1. AlN(10-10) slab with a single H adsorbed on every top-layer N and a single OH on every top-layer Al, band of the bend of NH bonded to three Al (mixed with the bend of OH bonded to Al and Mo; the 2nd highest in wavenumber of 3 such; 2 modes per cell) at the reacting site after the step O-H* + MoO2Cl2 → O-MoO2Cl* + HCl, supercell cross-section 0.9 nm²: r2SCAN+rVV10 (remark: the product may have lower forms) harmonic wavenumber of the band's lowest mode 945 cm-1, harmonic wavenumber of the band's highest mode 955 cm-1
2. α-quartz SiO2 (P3221), F on O's site next to S on O's site, charge 0, spin 1/2, about C1 symmetry, nucleus: O with 2 Si at 1.61 Å, 5.04 Å from the atom with the most spin: r2SCAN on HSE06 geometries (remark: this charge is never the stable one) quadrupole coupling eQVzz/h of ¹⁷O -5.34 MHz, net spin on the atom (in its Voronoi cell) 0.006 electrons